Simulation summary

| Formula | Symmetry | Functional | Lattice constant a [angstrom] | Crystal density [g/cm3] | Mean distance to the closest neighbouring atom [angstrom] | Shortest Al nearest-neighbour distance [angstrom] | Longest Al bond length in the first coordination shell [angstrom] |
|---|---|---|---|---|---|---|---|
| Al1 Mn1 Ru1 Zr1 | F-43m, No. 216 | GGA-PBEsol | 6.180 | 7.715 | 2.676 | 2.676 | 2.676 |